Computed values

We ran HSE06 hybrid DFT on Ag incorporated on the Ni sublattice in intermetallic SrNi2Zn3 (P6/mmm) (site fraction 1/12) and found that its energy of substitution is 0.23 eV.
When Gd incorporated on the U sublattice in Cs2UBr6 (cesium uranium bromide) (Fm-3m) (site fraction 1/4) is calculated with DFT (PBEsol), the energy of substitution is -2.61 eV.
We ran r²SCAN+SOC on W substituting for Hf (15-fold site) in Hf3AlN (Cmcm) (1 in 18) (remark: doubtful: it includes the strain energy of another functional's geometry) and found that its energy of substitution is 1.65 eV.
When B substituting for C in Ti2GaC (R3m) (1 in 7) is calculated with r2SCAN meta-GGA, the energy of substitution is 1.51 eV.
When Te incorporated on the S sublattice (next to 4 Cd) in CdHgSSe (P3m1) (site fraction 1/9) is calculated with PET-OMat-S+D3(BJ) (machine-learned potential), the energy of substitution is 0.69 eV.
We ran PET-OMat-S (machine-learned potential) on In incorporated on the Al sublattice (site 1 of 2) in Al4Zr2C5 (aluminum zirconium carbide) (C2/m) (site fraction 1/12) and found that its energy of substitution is 3.05 eV.
We ran r2SCAN meta-GGA on As substituting for Mo (6-fold site) in Mo3B2 (P4/mbm) (1 in 18) and found that its energy of substitution is 3.48 eV.
When Sr incorporated on the Lu sublattice in LuIr3B2 (lutetium iridium boride) (P6/mmm) (site fraction 1/6) is calculated with PET-OMAD-S (machine-learned potential), the energy of substitution is 0.99 eV.
When Bi incorporated on the As sublattice (site 2 of 6) in In3Ga5P2As6 (Cm) (site fraction 1/18) is calculated with r2SCAN meta-GGA, the energy of substitution is 1.12 eV.
We ran r²SCAN+rVV10 on Ir incorporated on the Pt sublattice in intermetallic Ru2PtGa4 (I4/mmm) (site fraction 1/4) and found that its energy of substitution is -0.01 eV.
We ran r2SCAN meta-GGA on vanadium incorporated on the Si sublattice in β-K2SO4-type Ba2SiO4 (site fraction 1/4) and found that its energy of substitution is 2.04 eV.
We ran DFT (PBEsol) on Au incorporated on the Pd sublattice (14-fold site) in Mg2Pd5P2 (magnesium palladium phosphide) (P4/mmm) (site fraction 1/20) and found that its energy of substitution is 0.27 eV.